Computed values

D022 TaAl3, (1 0 1)-oriented surface by r²SCAN -> work function φ 4.39 eV [experimental value: TaAl3 (phase not stated): work function 3 eV (1500 K, approximate)]